DFT results

Q: What does DD-PBE0 on HSE06 geometries give for the Ta_Hf-In_Hf complex in monoclinic HfO2 (charge +1, spin 1/2, about C1 symmetry, nucleus: Ta with 7 O at 1.93 to 2.25 Å, part of the defect, 3.71 Å from the atom with the most spin) (remark: transition-metal guests' couplings missed their lab check; the PAW potential made test molecules' isotropic parts too large; the isotropic part lacks core polarization)?
A: The ¹⁸¹Ta isotropic hyperfine constant a is -2.12 MHz.